## gas-phase reaction CH2CCCCH2 → CH2CCCCH + H
r2SCAN-D4//PBE0-D3(BJ) results
reaction enthalpy at 298 K: 332.1 kJ/mol

## O–Si bond scission of SiO* to O* + Si* over Mo(110)
RPBE//rev-vdW-DF2 results
remark: not checked against measurements
energy change of the surface reaction, each species adsorbed on its own: -0.95 eV

## the reaction AlH3Cl* + WO2Cl* → WHO2Cl* + AlH2Cl* on W(110)
optB88-vdW//rev-vdW-DF2 results
remark: this method puts whole depositions too far uphill
energy change of the surface reaction, each species adsorbed on its own: 0.27 eV

## amorphous HfO2 with an initial OH coverage of 6.7 nm⁻², after substitution of 6.7 OH/nm² by Cl, removal of one surface atom as HfCl4(g), 1.20 nm^2 surface supercell
rev-vdW-DF2//r2SCAN+rVV10 results
remark: not checked against measurements; a rebuilt layer, which a real surface needn't reach; an upper bound; one patch of a glass that a learned potential made
lowest removal energy found among the sites, with any ligands supplied by the surface: 4.05 eV

## polar orthorhombic (Pca21) HfO2 with Ce on 18.8% of the cation sites, stress-free, one quasi-random Hf26Ce6O64 cell, uniform polarization reversal with the polar and spacer layers swapping roles
DFT-PBEsol results
remark: not checked against measurements; another path to the same state is lower
polarization switching barrier: 74.4 meV per formula unit

## beta-Si3N4, P_Si, charge -1, Cs symmetry, local vibrational mode: the only one found about its light atoms, mostly of atoms other than the defect's P, in a phonon gap
RPBE at r2SCAN's lattice results
remark: its lab check passed, but had no case like this; further local modes may be missing; may lie within the host's longitudinal optical band
wave number within the harmonic approximation: 765 cm⁻¹

## gaseous ZrI2
PBE0-D3(BJ) results
remark: a ground state's spin is unsure
broken-symmetry singlet–triplet energy difference, E(BS singlet) − E(triplet): 16.4 kJ/mol

## Si(111), with one OH on each top Si atom, reaction O-H* + HfCl4 → O-HfCl3* + HCl (first ligand exchange), periodic surface cell, 1.15 nm²
r2SCAN+rVV10 results
remark: not checked against measurements
ΔE_ads before reaction (negative if bound): -1.16 eV
energy of the separated products relative to the separated reactants: -1.06 eV
pre-desorption reaction energy, from separated reactants to adsorbed products: -1.17 eV
energy of desorption of the gaseous product: 0.11 eV